Computed values

Q: What does the study of a defect (r²SCAN+rVV10, against HSE06's band edges, with one trapped carrier's self-interaction removed) give for Ag on Cd's site in Cd4Se3S [Pmn21]?
A: The formation energy of the defect with the Fermi level at mid-gap, under growth conditions that favour it is 0.67 eV.

Task: estimate the the study of a defect (r²SCAN+rVV10, against HSE06's band edges) result for Li incorporated on the Zn sublattice (Li_Zn) in Zn3TeSe2 [Cc, No. 9].
Answer: formation energy of the defect with the Fermi level at mid-gap, under growth conditions that favour it 0.02 eV and defect formation energy at mid-gap on the lowest-energy site under the most favorable growth conditions 0.02 eV

Q: What does the study of a defect (r²SCAN+rVV10, against HSE06's band edges) give for antisite Ge on the S sublattice (Ge_S) in HgAg2GeSe2S2 [C2, No. 5]?
A: The formation energy of the defect with the Fermi level at mid-gap, under growth conditions that favour it is 1.09 eV.

Q: What does the study of a defect (r²SCAN, against HSE06's band edges) give for the N interstitial (N_i) in wurtzite ZnS [P63mc, No. 186]?
A: The formation energy of the defect with the Fermi level at mid-gap, under growth conditions that favour it is 4.50 eV and the interstitial E_f at E_F = E_g/2 (elemental chemical potential) is 3.47 eV.

Task: estimate the the study of a defect (r²SCAN, against HSE06's band edges, with one trapped carrier's self-interaction removed) result for Ga incorporated on the Si sublattice (Ga_Si) in α-Si3N4.
Answer: formation energy of the defect with the Fermi level at mid-gap, under growth conditions that favour it 0.45 eV

Q: What does the study of a defect (r²SCAN+rVV10, against HSE06's band edges) give for Co incorporated on the Te sublattice (Co_Te) in Te2SeO7 [Pmn21, No. 31]?
A: The formation energy of the defect with the Fermi level at mid-gap, under growth conditions that favour it is 1.23 eV.

Task: estimate the the study of a defect (r²SCAN, against HSE06's band edges) result for Ag incorporated on the Be sublattice in Be2Si2AsP3 [C2].
Answer: formation energy of the defect with the Fermi level at mid-gap, under growth conditions that favour it 1.54 eV and defect formation energy at mid-gap on the lowest-energy site under the most favorable growth conditions 1.54 eV

Q: What does the study of a defect (r²SCAN, against HSE06's band edges, with one trapped carrier's self-interaction removed) give for the Cl interstitial (Cl_i) in hexagonal Al2BaO4 [P63, No. 173]?
A: The formation energy of the defect with the Fermi level at mid-gap, under growth conditions that favour it is 1.11 eV and the interstitial E_f at E_F = E_g/2 (elemental chemical potential) is -0.56 eV.